* normal spinel MgAl2O4, palladium at an interstitial site, with the pure elements as reservoirs: DFT-HSE06 (remark: a lower state may be missing; the guest may have taken a host atom's site; a hybrid suits this metal reservoir poorly; not checked against measurements) formation energy at the VBM for charge state +4 -2.47 eV
* beta-Ga2O3 [C2/m], Be on Ga's site next to interstitial Li, charge 0, on the Ga site with 4 O at 1.84 to 1.87 Å, atom: O with 1 Be at 1.59 Å, 1 Li at 1.79 Å and 2 Ga at 1.97 Å, 1.6 Å from the defect: DFT-r2SCAN ground-state Bader charge of O -1.48 e, change in O Bader charge relative to the perfect crystal -0.18 e
* boundary diffusion of Sc in fcc Rh along the Σ11 (113)[1-10] symmetric tilt boundary: DFT-r2SCAN (remark: this method missed its lab check) Sc–V pair migration energy along [1-10] (Rh sites) 1.65 eV, Sc–V pair migration energy along [33-2] (Rh sites) 2.38 eV
* Ru2Al3 [#139], unsupported Ø 0.63 nm nanowire with [100] axial orientation, made, 7 atoms per repeat, as Al4Ru3: PBEsol on rescaled r2SCAN geometries (remark: this method missed its lab check on elements' work functions) electron work function 3.93 eV
* wurtzite AlN, nickel substitutional on aluminum, charge +1, spin 1, about C3v symmetry, nucleus: Al with 4 N at 1.89 Å, 5.03 Å from the atom with the most spin: r2SCAN on HSE06 geometries (remark: may be spin-contaminated) ²⁷Al quadrupolar coupling constant 0.60 MHz, spin-up minus spin-down electron count in the atom's Voronoi cell 0.001 electrons
* hydroxylated α-cristobalite SiO2(101) (single silanols, 4.9 OH/nm²), N atom (in C8H24N4O3Ta; bonded to 2 C and Ta; accepting an H bond from O; N-C 1.46 Å, N-Ta 1.99 Å) of the adsorbed product of the step O-Ta(NMe2)4* + O3 → O-Ta(NMe2)3(NMeCH2-OOOH)* (earlier: Ta(NMe2)5 binds at O-H and loses NMe2 as HNMe2), coverage 0.61 per nm²: PBEsol ΔSCF on r2SCAN+rVV10 geometries (remark: not checked against measurements; the product may have lower forms) shift of the N 1s binding energy relative to N bonded to 2 C and Ta in gaseous Ta(NMe2)5, mean over 5 alike atoms 1.18 eV
* LaAlO3 with an amorphous structure, reaction La-O + H2 → La-H + H-O of one molecule with one La-O bond, at one 2.4 Å bond picked for a low transition state, with the attacked La bonded to 7 O, and the leaving O to 1 Al and 2 La at angles of 102° and 125° to the bond: transition-state theory on r2SCAN+rVV10 (remark: not checked against measurements; a learned potential made the glass; the search is unsure in glasses with a metal; rough, as the saddle's unstable mode wasn't resolved; no tunnelling or back reaction) log10 of the rate constant in s⁻¹ from the pre-reaction complex at 400 °C 12.0, log10 of the reaction rate per bond in s⁻¹ at 400 °C, in equilibrium with the gas at 1 bar 2.9, log10 of the rate constant in s⁻¹ from the pre-reaction complex at 900 °C 12.2, log10 of the reaction rate per bond in s⁻¹ at 900 °C, in equilibrium with the gas at 1 bar 4.4
* La2O3 (0001) (hexagonal, hydroxylated, 10.0 OH/nm²), reaction O-H* + InMe3 → O-InMe2* + CH4 (first ligand exchange), 1.20 nm² cell: r2SCAN+rVV10 (remark: other bonds change too) In-O bond length of the newly formed bond in the product 2.07 angstrom
* Si on Hf's site near the interface of Hf0.5Zr0.5O2/SiO2 on Si(001), 0.8 Å into the amorphous SiO2 from interface 2, the first interface of SiO2 with Hf0.5Zr0.5O2, at a site bonded to 5 O: DFT-HSE06 (remark: one site in one model; shallow levels aren't counted; includes a wider rearrangement of the stack) stable defect charge state q from VBM to CBM of Si 0.00 e
* interstitial Y in amorphous Ta3N5, charge +3, mean over cells: DFT-r2SCAN (remark: a learned potential made the glass) Bader charge of Y at the migration saddle point 2.06 e, total spin moment at the transition state (TS) of the hop 0.0 Bohr magnetons, d_min(Y–X), X = any atom, migration saddle point 2.16 angstrom, elastic strain energy of the glass network at the migration transition state 5.62 eV
* hydroxylated anatase TiO2(001), with 4.7 terminal OH per nm², surface Ti atom (bonded to 4 O, and to O of the adsorbate; 1.5 Å below the adsorbate-free surface's top heavy atom) beside reacted MeCHO (turned into C2H5O2 (with OH from the slab, on Ti)), coverage 0.78 per nm²: HSE06 ΔSCF on r2SCAN+rVV10 geometries (remark: the real surface's full reconstruction is left out; other products may be lower; less sure for a transition metal in a compound) Ti 2p3/2 binding energy shift relative to the substrate peak -0.50 eV
* Bi3SbTe6 [#166], silver at an interstitial site, an ordered alloy, in the growth that favours it most, with chemical potentials relative to the elements of -0.01 eV for Ag: r2SCAN+rVV10 with HSE06 band edges + a hydrogenic model with r2SCAN's band mass (remark: a lower state may be missing; not checked against measurements) formation energy at the VBM for charge state 0 0.73 eV